First-principles data

formula, functional, result
reaction CH3CNC* + O* → CH2CNC* + OH* on the Rh(111) surface, rev-vdW-DF2, "C-H bond length in the transition state (breaking bond) 1.45 angstrom; hydrogen-oxygen distance in the activated complex (bond being formed) 1.20 angstrom; absolute value of the transition-state imaginary frequency, frozen slab 1348 cm⁻¹; q_Bader(ads) at the TS -1.04 e; ZPE correction to the forward barrier -0.15 eV"
CH3CH2CH2CH* → CH3CH2CH2C* + H* on Ru(10-15), rev-vdW-DF2, "C-H bond length in the transition state (breaking bond) 1.58 angstrom; absolute value of the transition-state imaginary frequency, frozen slab 683 cm⁻¹; q_Bader(ads) at the TS -0.40 e; ZPE correction to the forward barrier -0.08 eV"
C2H4* → CH2CH* + H* on Mo(110), rev-vdW-DF2, "C-H bond length in the transition state (breaking bond) 1.61 angstrom; absolute value of the transition-state imaginary frequency, frozen slab 962 cm⁻¹; q_Bader(ads) at the TS -1.02 e; ZPE correction to the forward barrier -0.15 eV"
CHCHCHCCCHO* → CCHCHCCCHO* + H* on Ir(211), rev-vdW-DF2, "C-H bond length in the transition state (breaking bond) 1.52 angstrom; absolute value of the transition-state imaginary frequency, frozen slab 808 cm⁻¹; q_Bader(ads) at the TS -0.73 e; ZPE correction to the forward barrier -0.16 eV"